Simulation summary

tetragonal lanthanum bismuth arsenide La2BiAs in P4/mmm, at 1 GPa / DFT (r2SCAN) / volumetric change -1.639 %
trigonal Fe2 Hf3 Se4 Ti3 Zr6 in P31m, at 1.5 GPa / DFT (r2SCAN) / volumetric change -1.114 %
tetragonal palladium nickel silicide PdNi2Si2 in I4/mmm, at 2 GPa / DFT (r2SCAN) / volumetric change -1.180 %
hexagonal Ti-Ta-Cu compound Ti2TaCu6 in P6/mmm, at 1.5 GPa / DFT (r2SCAN) / volumetric change -0.901 %
trigonal Ti-W-Mo-Co compound Ti2WMoCo8 in P3m1, at 3 GPa / DFT (PBEsol) / volumetric change -1.186 %
rhombohedral sodium neodymium oxide NaNdO2 in R-3m, at 9 GPa / DFT (PBEsol) / volumetric change -9.718 %
Tl-2212 (Ba2CaCu2Tl2O8), at 8 GPa / DFT (r2SCAN) / volumetric change -6.891 %
rhombohedral barium strontium lutetium oxide Ba2SrLu4O9 in R32, at 20 GPa / DFT (r2SCAN) / volumetric change -12.07 %
trigonal titanium aluminum oxide Ti6Al2O in P-3m1, at 3 GPa / DFT (r2SCAN) / volumetric change -2.032 %
rosiaite (lead metaantimonate), at 2.5 GPa / DFT (r2SCAN) / volumetric change -2.466 %
trigonal Ni1 Sb4 Te7 in P-3m1, at 8 GPa / r2SCAN+rVV10 / volumetric change -13.45 %
FePd2Ni5 in I4/mmm, at 6 GPa / DFT (PBEsol) / volumetric change -2.580 %
CoZn6Pd in P4/mmm, at 5 GPa / DFT (r2SCAN) / volumetric change -3.317 %
hexagonal barium strontium ruthenium oxide BaSrRu2O6 in P6_3/mmc, at 6 GPa / DFT (r2SCAN) / volumetric change -3.821 %
scheelite-type calcium molybdate, at 6 GPa / hybrid DFT (HSE06) / volumetric change -6.361 %
tetragonal Ga1 In2 S1 Te2 in P4mm, at 2 GPa / r2SCAN+D3(BJ) / volumetric change -5.684 %
hematite (iron(III) oxide), at 10 GPa / DFT (r2SCAN) (remark: doubtful: the run may have ended in a false, metastable or unconverged electronic or spin state) / volumetric change -18.44 %
trigonal Ag-Au-Ni-Sn compound AgAuNiSn in P3m1, at 5 GPa / DFT (r2SCAN) / volumetric change -4.910 %
Ta2TiWCo8 in P-4m2, at 2 GPa / DFT (r2SCAN) / volumetric change -0.883 %
rhombohedral Al2 C2 Mo5 N1 in R-3m, at 10 GPa / DFT (r2SCAN) / volumetric change -4.128 %
Mg2Sc3MnS8 in R-3m, at 1 GPa / DFT (PBEsol) / volumetric change -1.288 %
Y4Zn3Ga in R-3m, at 3 GPa / DFT (r2SCAN) / volumetric change -4.034 %
trigonal Ge2 S1 Sn1 Te2 in P-3m1, at 2 GPa / DFT (r2SCAN) / volumetric change -3.401 %
hexagonal titanium zirconium bismuth phosphide Ti3ZrBi2P2 in P-6m2, at 10 GPa / DFT (r2SCAN) / volumetric change -7.374 %
tetragonal Cu2 S4 Si1 Sr1 in P-42c, at 1.5 GPa / hybrid DFT (HSE06) / volumetric change -1.871 %
trigonal Ga2 In4 S1 Se5 in P3m1, at 6 GPa / HSE06+D3 / volumetric change -14.05 %
rhombohedral magnesium lead sulfide Mg3Pb4S7 in R-3m, at 6 GPa / DFT (r2SCAN) / volumetric change -7.604 %
Ni5Cu7 in P3m1, at 4.5 GPa / DFT (PBEsol) / volumetric change -2.205 %
tetragonal Nb-Co-Ti compound NbCo4Ti5 in P4/mmm, at 9 GPa / DFT (r2SCAN) / volumetric change -5.112 %
In3Ga4P3Sb4 in R3m, at 6 GPa / DFT (r2SCAN) / volumetric change -8.449 %
trigonal barium titanium ruthenium oxide BaTiRuO6 in P-31m, at 4.5 GPa / DFT (r2SCAN) / volumetric change -6.475 %
MoWN2 in P-6m2, at 10 GPa / DFT (r2SCAN) / volumetric change -2.477 %